First-principles data

When a surface Ta atom (bonded to 5 N, and to O of the adsorbate; 0.1 Å below the adsorbate-free surface's top heavy atom; one of 4 alike) beside intact adsorbed RuO4 on clean, distorted cubic TaN(100) surface (surface coverage 0.65 nm⁻²) is calculated with r2SCAN+rVV10 (remark: the thin slab distorts; the surface is metastable, as it has a lower form; partly dissociated, with a bond stretched by over 18%; may be in another magnetic state; a bond of the surface opens), the shortest bond length Ta-N is 2.19 Å, the longest bond length Ta-N is 2.70 Å and the bond length Ta-O (to the adsorbate) is 1.81 Å.